{"compound": "monoclinic HfO2", "space_group": "P21/c", "system": "Fe on Hf's site, charge -2, spin 2, about C1 symmetry", "method": "r2SCAN on HSE06 geometries", "net spin on all the Fe atoms [electrons]": 3.69, "net spin on all the Hf atoms [electrons]": 0.02, "net spin on all the O atoms [electrons]": 0.29}
{"compound": "silicon", "system": "iron–germanium defect pair (Fe_i–Ge_Si), charge +1, spin 3/2, about Cs symmetry", "method": "HSE06", "net spin on all the Fe atoms [electrons]": 2.77, "net spin on all the Ge atoms [electrons]": -0.02, "net spin on all the Si atoms [electrons]": 0.24}
{"compound": "orthorhombic disilicon dinitride oxide", "space_group": "Cmc2_1, #36", "system": "silicon-site iron (Fe_Si), charge +1, spin 3/2, about C1 symmetry", "method": "PBEsol on HSE06 geometries", "remark": "the ground state is unsure", "net spin on all the Fe atoms [electrons]": 2.23, "net spin on all the N atoms [electrons]": 0.47, "net spin on all the O atoms [electrons]": 0.20, "net spin on all the Si atoms [electrons]": 0.10}
{"compound": "anatase TiO2", "space_group": "I41/amd", "system": "Fe on Ti's site, charge +2, spin 2, about Cs symmetry", "method": "HSE06", "remark": "a lower, rearranged state exists", "net spin on all the Fe atoms [electrons]": 2.71, "net spin on all the O atoms [electrons]": 1.30, "net spin on all the Ti atoms [electrons]": -0.01}
{"compound": "wurtzite GaN", "space_group": "P63mc", "system": "Fe on Ga's site next to interstitial H, charge 0, spin 2, about Cs symmetry", "method": "r2SCAN on HSE06 geometries", "net spin on all the Fe atoms [electrons]": 3.47, "net spin on all the Ga atoms [electrons]": 0.08, "net spin on all the H atoms [electrons]": 0.01, "net spin on all the N atoms [electrons]": 0.44}
{"compound": "cubic indium(III) oxide", "system": "indium-site iron (Fe_In), charge +2, spin 3/2, on the In site with 6 O at a mean 2.18 Å, about S6 symmetry", "method": "PBEsol on HSE06 geometries", "net spin on all the Fe atoms [electrons]": 2.42, "net spin on all the In atoms [electrons]": 0.05, "net spin on all the O atoms [electrons]": 0.53}
{"compound": "alpha-quartz silicon dioxide", "space_group": "P3_221, #154", "system": "silicon-site iron (Fe_Si), charge -2, spin 2, about C2 symmetry", "method": "HSE06", "net spin on all the Fe atoms [electrons]": 3.70, "net spin on all the O atoms [electrons]": 0.27, "net spin on all the Si atoms [electrons]": 0.03}